Computed values

Within r2SCAN+SOC, Mg3Cu4Sn (I4/mmm, No. 139) is found to have a formation energy of -0.05 eV/atom.
Al5As2Sb3 (R-3m, No. 166) ([0001] axis strained uniaxially by -1%) was studied in DFT (r2SCAN), where its mean transverse strain equals 0.302 %.
Within DFT (PBEsol), Ga4BN4As (R3m) (at 1 GPa) is found to have a reflectance at 589 nm of 23.35 %, a refractive index at 589 nm of 1.885, an extinction coefficient at 589 nm of 1.231, a refractive index at 193 nm of 1.896 and an extinction coefficient at 193 nm of 1.185.
Within rVV10, C16H8Se3 (P2_12_12_1, No. 19) is found to have an electron effective mass of 3.17 m_e.